HfN (hafnium nitride) [Fm-3m], silicon atoms randomly occupying hafnium lattice sites, concentration 6% on the hafnium sublattice, 2.9 per 100 sites overall | LDA on PBEsol geometries | DOS at EF: 0.29 states/(eV atom)
hydrolytic cleavage of the gallium–arsenic bond of the GaAs model compound Ga(OH)2(H2O)-AsH2 by H2O in an aqueous medium, model with 6 extra explicit waters, bond hydrolysis in pure water | ωB97M-V/SMD//B3LYP-D4 (remark: this method missed its lab check; includes the metal's uptake of water; the metal may hold too few waters) | electronic energy ΔE of the prereaction complex referenced to the free reactants: -78.5 kJ mol⁻¹ | electronic energy of the first transition state relative to the separated reactants (H transfer): 13.1 kJ/mol | electronic energy of the intermediate relative to the separated reactants (with the bond whole and no new group other than water on the metal): -48.8 kJ/mol | relative electronic energy of TS2 (Ga-As scission, separated reactants as zero): -48.9 kJ mol⁻¹ | relative electronic energy of the product complex (separated reactants set to zero): -57.8 kJ mol⁻¹
HBr on aminated monoclinic-phase HfO2(001), 3.8 μ₂-NH2 and 3.8 μ₂-OH per nm², coverage 0.95 per nm², reacted: split into Br (on Hf) and H (on O), 1 Br-H bond opened | RPBE-D3//r²SCAN+rVV10 (remark: not checked against measurements; the surface is metastable, as it has a lower form; other products may be lower) | reactive adsorption energy E_ads vs. gas-phase adsorbate (more negative = stronger binding): -1.24 eV
HfO2 (bulk) [P21/c], etch reaction HfO2(s) + 4 Hacac(g) → Hf(acac)4(g) + 2 H2O(g) | rev-vdW-DF2//r²SCAN+rVV10 (remark: only r2SCAN+rVV10 has a lab check's verdict) | overall reaction energy per removed atom: 0.08 eV
otherwise H-passivated Si(001)-(2×1) surface, band of the Si-C stretch of CH bonded to C and Si (mixed with the motion of the slab's own bonds; 2 modes per cell) at the reacting site after the step C2H2(g) → C2H2* (at the two atoms of one dimer (bare Si and bare Si)), 2.4 nm² per periodic cell | r²SCAN+rVV10 (remark: the product may have lower forms) | harmonic band position averaged over modes with intensities as weights: 712 cm-1 | harmonic frequency ω of the deuterated analog (D for H): 635 cm-1
SiH2F2* → SiHF2* + H* on W(110) | harmonic transition-state theory on optB88-vdW//rev-vdW-DF2 (remark: the same calculation in rev-vdW-DF2 missed its lab check on barriers; it probably has a faster way to split) | decadic logarithm of the forward rate coefficient in s⁻¹ at 200 °C: 12.3 | decadic logarithm of the forward rate coefficient in s⁻¹ at 300 °C: 12.4 | decadic logarithm of the forward rate coefficient in s⁻¹ at 400 °C: 12.5 | 300 °C reverse rate constant per site at unit coverages, log10(k/s⁻¹): 11.0 | reactive sticking coefficient at 300 °C (log10): 0.0
gas-phase dissociative electron attachment e⁻ + In(OEt) → In + OEt⁻ | r²SCAN-D4//ωB97X-D3(BJ) (remark: not checked against measurements) | Eth (thermochemical, 0 K): 1.76 eV
Ru(CH3C(CH2)CH3)Cl(CO)3 adsorbed on the Al-terminated RuAl(100) surface | r²SCAN+rVV10//rev-vdW-DF2 (remark: the same calculation in rev-vdW-DF2 missed its lab check) | formation energy (reference states: Ru(s), CH4(g), H2O(g), HCl(g), H2(g)): 7.04 eV
C + Pb system (two neutral atoms in free space), lowest electronic state found, relative to the separated-atom limit | scalar-relativistic CCSD(T) (remark: not checked against measurements) | interatomic potential at 0.3 Å: 3182.4 eV | interatomic potential at 0.35 Å: 2154.8 eV | interatomic potential at 0.4 Å: 1512.6 eV | interatomic potential at 0.45 Å: 1095.5 eV | interatomic potential at 0.5 Å: 810.0 eV | interatomic potential at 0.6 Å: 456.8 eV
gas-phase dissociation SiMe3 → SiMe2 + CH3 | r²SCAN-D4//ωB97X-D3(BJ) (remark: not checked against measurements) | ΔE_diss(0 K): 2.80 eV
Ge-I, platinum substitutional (PtGe), neutral, defect concentration 1 × 10²⁰ cm⁻³ | PBEsol (partly with r²SCAN force constants) + T-matrix and Boltzmann transport (remark: the same calculation in r2SCAN missed its lab check; rough, as its electronic state depends on the k-points; the host's gap nearly or wholly closes in this functional; rough, as an atom is too loosely held to be harmonic; the force constants are rough) | lattice thermal conductivity κL at 200 K: 16.4 W/mK | lattice thermal conductivity κL at 400 K: 11.7 W/mK | lattice thermal conductivity κL at 600 K: 9.10 W/mK
ZrO2 in the antipolar Pbca structure with a cation-site Ce doping level of 6.25%, polar-phase (001) in-plane lattice, ε∥ = -1%, this phase in its lowest-energy epitaxial orientation, single quasirandom Zr30Ce2O64 supercell | r²SCAN (remark: not checked against measurements) | minimum pseudocubic lattice parameter: 5.047 Å | intermediate pseudocubic lattice parameter: 5.147 Å | largest pseudocubic lattice parameter: 5.252 Å
Al [Fm-3m], cleavage through a sheet of Zr on Al sites in the (111) plane, 3.63 Zr per nm² or 1 per 4 primitive cells of the plane, neutral cell, cut between atomic planes 2.30 Å apart | r²SCAN | cleavage stress σ at an opening of 2.2 Å (unrelaxed): 2.84 GPa
clean GaN(000-1)-(2×2) with Ga adatoms, neutral Be atom on Ga's site, in-plane supercell area 1.05 nm² | r²SCAN+rVV10 (remark: this method missed its lab check; may include the trapping of the dopant's carrier; the polar slab has an unscreened field) | segregation energy from the sixth atomic layer to an adatom's place (negative if favourable): -1.76 eV | segregation energy from the 6th to the 2nd atomic layer, negative if favorable: -1.20 eV | energy change on moving the atom from the sixth to the fourth layer: -0.44 eV
amorphous In-Zn mixed oxide with a molar In-to-Zn ratio of 2:1, O atom (neighbours Zn at 1.98 Å (which has 5 O), Zn at 2.02 Å (4 O), In at 2.14 Å (5 O); 2.31 Å from the defect) at interstitial H (charge 0; as H on metal; nearest metals Zn at 1.7 Å, Zn at 2.4 Å, In at 2.8 Å, In at 3.1 Å and Zn at 3.2 Å) | HSE06 on r²SCAN geometries (remark: a learned potential made the glass; the structure isn't a minimum in HSE06; this form is never the stable one in HSE06) | oxygen-17 isotropic hyperfine coupling (HFC): -52.0 MHz | ¹⁷O hyperfine principal value (smallest in magnitude): -25.0 MHz | intermediate-magnitude principal value of the ¹⁷O hyperfine tensor: -25.0 MHz | principal value of A(¹⁷O) with the largest magnitude: -107 MHz
pristine Cu(111), ordered monolayer of the phosphonic acid C6H7O3P (R-PO(OH)2 → RPO3H* + ½ H2, R = phenyl), grafting density 4.55 molecules/nm², 2 per simulation cell | BEEF-vdW on rev-vdW-DF2 geometries (remark: not checked against measurements) | SAM formation energy per molecule vs the unfunctionalized surface and gas-phase precursor (negative if exothermic): -1.01 eV | work function of the unfunctionalized surface: 4.99 eV
bare a-InGaZnO4, C atom (in C5H5; bonded to H and 2 C, and to In of the surface) of reacted MgCp2 (split into C5H5Mg (on O and Zn) and C5H5 (on In)), adsorbed at a surface density of 0.86 × 10¹⁴ per cm² | PBEsol ΔSCF on r²SCAN+rVV10 geometries (remark: its lab check passed, but had no case like this; one small patch, and a learned potential made the glass; other products may be lower) | EB(C 1s) (adsorbate-free surface E_vac = 0, calibrated to one experimental line): 289.90 eV
AlN(10-10) surface with one NH2 bonded to each topmost Al atom and one H to each topmost N atom, reaction NH2* + H2S → SH* + NH3 (surface group's replacement), A_cell = 0.93 nm² | rev-vdW-DF2//r²SCAN+rVV10 (remark: not checked against measurements) | activation barrier (from an intermediate): 1.09 eV | TS energy relative to isolated reactants: 0.64 eV | backward activation energy from the adsorbed product complex: 1.19 eV | maximum rise in energy from any state to a later one on the full reaction and desorption profile: 1.09 eV
B3 AlSb, interstitial tungsten (W_i) | DD-RSH-CAM (remark: a lower state may be missing; a less sure level; this method missed its lab check on levels) | emission FWHM at 300 K for electron capture in charge state +1: 0.21 eV
tetragonal (P42/nmc) HfO2 with Al on 6.25% of the cation sites and Ta on 6.25% of the cation sites, clamped to the polar phase's (001) plane at -2% biaxial strain, in its own lowest orientation, one quasi-random Hf28Al2Ta2O64 cell | LDA (remark: not checked against measurements; the tetragonal cell is distorted, and is tetragonal only on average) | ⟨ε∞⟩: 5.09
bare anatase TiO2(101), ordered monolayer of the sulfonic acid C4H10O3S (R-SO3H → RSO3* + H*, R = butyl, H* on a surface anion), 2.58 molecules per nm², 1 per cell | BEEF-vdW on rev-vdW-DF2 geometries (remark: not checked against measurements) | SAM formation energy per molecule vs the unfunctionalized surface and gas-phase precursor (negative if exothermic): -1.60 eV
amorphous Si3N4 with 4.3 NH2 and 4.3 NH per nm², Hf(NO3)4 adsorbed, 1.16 nm² cell | transition-state theory on rev-vdW-DF2//r²SCAN+rVV10 (remark: not checked against measurements; one patch of a glass that a learned potential made; the slab has a lower form) | activation energy for molecular desorption from the Arrhenius equation at 250 °C: 1.46 eV | 150 °C rate constant for desorption as the intact molecule, as log10(k/s⁻¹): 2.2 | 250 °C rate constant for desorption as the intact molecule, as log10(k/s⁻¹): 5.5 | 350 °C rate constant for desorption as the intact molecule, as log10(k/s⁻¹): 7.8 | 450 °C rate constant for desorption as the intact molecule, as log10(k/s⁻¹): 9.4
the reaction CCHCCHC* → CCHC* + CHC* on Ru(0001) precovered with 9.8 O per nm², 1.02 nm² cell | harmonic transition-state theory on r²SCAN+rVV10//rev-vdW-DF2 (remark: the same calculation in rev-vdW-DF2 missed its lab check on clean surfaces' barriers; the layer rearranges into a higher form than its reference, and a lower one may exist; no saddle was found on the path) | decadic logarithm of the forward rate coefficient in s⁻¹ at 200 °C: -4.1 | decadic logarithm of the forward rate coefficient in s⁻¹ at 300 °C: -1.0 | decadic logarithm of the forward rate coefficient in s⁻¹ at 400 °C: 1.3 | 300 °C reverse rate constant per site at unit coverages, log10(k/s⁻¹): 3.0
Rh [Fm-3m], Pd on Rh's site at the top of the slip by 1/6[11-2] on (111) | PBEsol on r²SCAN geometries (remark: not checked against measurements) | ΔE_seg (site adjacent to the fault plane, nearest position, negative = segregation favored): -0.109 eV